crystal & space group & method & result \\
\hline
SrIn$_2$CrF$_8$ & #2 & r2SCAN + SOC & Cr orbital moment for magnetization along [0.18 1 0.15] -0.010 Bohr magnetons \\
Zr2FeIr2CuAl2 & P-4m2 & r2SCAN + SOC & μ$_{orb}$ of Fe (spins ∥ c) 0.076 Bohr magnetons; μ$_{orb}$ of Fe (spins ∥ a) 0.078 Bohr magnetons \\